{"compound": "InGaZnO4 (amorphous, low density, 5.24 g/cm³)", "system": "In atom (neighbours O at 2.09, 2.11, 2.16 and 2.34 Å; nearest metal Ga at 3.05 Å; 3.05 Å from the defect) with the most spin in its sphere at an O vacancy holding one H (charge 0; as H on metal; the missing O was bonded to 1 In, 1 Ga and 1 Zn; nearest metals Ga at 1.7 Å, Zn at 1.9 Å, Zn at 2.9 Å, In at 3.1 Å and In at 3.6 Å)", "method": "r2SCAN meta-GGA", "remark": "a learned potential made the glass; it may ionize in a larger cell", "s-orbital spin population in the atom's PAW sphere [electrons]": 0.137, "n_p↑ − n_p↓ within the atomic PAW sphere [electrons]": 0.059, "local d spin magnetization in the PAW sphere [electrons]": 0.000}
{"compound": "bare Ru(0001) surface", "system": "Ga atom (bonded to 3 C, and to 3 Ru of the surface) of intact adsorbed GaEt3, coverage = 0.99/nm2", "method": "r²SCAN ΔSCF on r²SCAN+rVV10 geometries", "remark": "not checked against measurements; at best metastable, as a reacted form is lower", "core-level Ga 2p3/2 binding-energy shift (relative to Ga bonded to 3 C in gaseous GaEt3, after adding the adsorbate-free surface's work function) [eV]": -1.72, "initial-state part of the Ga 2p3/2 shift (relative to Ga bonded to 3 C in gaseous GaEt3, after adding the adsorbate-free surface's work function) [eV]": 1.14, "final-state (screening) part of the Ga 2p3/2 shift (relative to Ga bonded to 3 C in gaseous GaEt3, after adding the adsorbate-free surface's work function) [eV]": -2.86}
{"compound": "Si(100)-(2×1), NH2 + H on every dimer, non-alternating (all NH2 on the same side of the dimer row)", "system": "reaction N-H* + HfCl4 → N-HfCl3* + HCl (first ligand exchange), surface cell area 1.18 nm²", "method": "transition-state theory on rev-vdW-DF2//r²SCAN+rVV10", "remark": "r2SCAN+rVV10 missed its lab check on barriers; a higher saddle may lie on the way; the products lie above the transition state", "log10 of the gas-surface reaction rate in s⁻¹ per free site at a reactant gas pressure of 1 Torr and 300 °C": 4.4, "log10 of the gas-surface reaction rate in s⁻¹ per free site at a reactant gas pressure of 1 Torr and 400 °C": 3.7, "log₁₀ of the first-order rate constant for reaction from the adsorbed state, in s⁻¹, at 100 °C": 0.7, "log₁₀ of the first-order rate constant for reaction from the adsorbed state, in s⁻¹, at 200 °C": 3.3, "log₁₀ of the first-order rate constant for reaction from the adsorbed state, in s⁻¹, at 300 °C": 5.0, "log₁₀ of the first-order rate constant for reaction from the adsorbed state, in s⁻¹, at 400 °C": 6.1}
{"compound": "VO(C2HO4)(OH)(H2O)2⁺ (aq)", "system": "distorted octahedral, singlet, ligand bound by 2 carboxyl O, protonated at carboxyl O; ligand, in any protonation state: oxalate", "method": "B3LYP-D4/C-PCM with no outer waters", "maximum harmonic vibrational wavenumber [cm^-1]": 3829}
{"compound": "low-cristobalite SiO2 (101) facet terminated by single silanols at 4.9/nm²", "system": "Ru atom (in C7H5O2Ru; bonded to 7 C, and to O of the surface) of the adsorbed product of the step O-H* + RuCpEt(CO)2 → O-Ru(C5H5)(CO)2* + C2H6, coverage = 0.61/nm2", "method": "HSE06 ΔSCF on r²SCAN+rVV10 geometries", "remark": "not checked against measurements; the product may have lower forms; less sure for a transition metal in a compound", "core-level Ru 3d5/2 binding-energy shift (relative to Ru bonded to 8 C in gaseous RuCpEt(CO)2) [eV]": 1.26}
{"compound": "a-In-Zn-O (cation ratio In:Zn = 1:1)", "system": "O atom (bonded to 2 In and 3 Zn; 3.60 Å from the defect) at interstitial H (charge -1; as a hydroxyl; nearest metals Zn at 2.0 Å, In at 2.4 Å, In at 2.7 Å, In at 2.7 Å and In at 3.0 Å)", "method": "HSE06 on r²SCAN geometries", "remark": "such values missed their lab check; a learned potential made the glass; metals trap two of the electrons, and in HSE06 such forms are almost never as stable as charge +1", "¹⁷O quadrupolar coupling constant C_Q [MHz]": 3.27}
{"compound": "the reaction ZrCpCl2* → ZrCpCl* + Cl* on Si-terminated ZrSi2(021) (axes c < a < b)", "method": "optB88-vdW//rev-vdW-DF2", "remark": "this method puts whole depositions too far uphill", "surface reaction energy ΔE, each adsorbate in its own cell [eV]": 0.16}
{"compound": "(0001)-oriented α-Al2O3 with its surface hydroxylated to 15.3 bridging OH per nm²", "system": "C atom (in CH3O3S; bonded to 3 H and S) of the adsorbed product of the step OH* + MeSO3H → O3SMe* + H2O, coverage = 0.73/nm2", "method": "r²SCAN+rVV10", "remark": "the product may have lower forms", "C–H bond length [angstrom]": 1.09, "C–S bond length [angstrom]": 1.76, "vertical distance above the highest heavy atom of the adsorbate-free surface [angstrom]": 2.5}
{"compound": "Cp adsorbed on Mo(111)", "method": "rev-vdW-DF2", "net atoms-in-molecules (AIM) charge of the adsorbate [e]": -0.47, "ΔΦ (after minus before adsorption) at one adsorbate per 1.2 nm² [eV]": -0.25, "harmonic ν_max of the adsorbate [cm^-1]": 3134}
{"compound": "Mo6 cluster adsorbed on the clean (-111) surface of monoclinic HfO2", "system": "prior to any reaction with the substrate", "method": "r²SCAN+rVV10", "remark": "this method missed its lab check", "energy of the heaped or upright form less the flat-lying form [eV]": -1.33}